DFT results

wurtzite AlN (P63mc), substitutional hafnium impurity at the aluminum site neighboring a substitutional germanium impurity at the aluminum site, charge -1, spin 1/2, about Cs symmetry, nucleus: Al with 4 N at 1.88 to 1.90 Å, 5.3 Å from the atom with the most spin, mean of 2 alike
functional: DD-PBE0 on HSE06 geometries
remark: the isotropic part lacks core polarization
a_iso(²⁷Al): 10.1 MHz
²⁷Al dipolar hyperfine coupling b (A∥ = a_iso + 2b): 0.73 MHz

H2O* dissociation to OH* and H* on the Ru(0001) surface at a Cp precoverage of 1.9 nm⁻², simulation cell of 1.59 nm² in the surface plane
functional: rev-vdW-DF2
remark: this method missed its lab check on clean surfaces' barriers
barrier height from the adsorbed reactant to the transition state: 0.62 eV
reverse activation barrier from the separately adsorbed products: 1.15 eV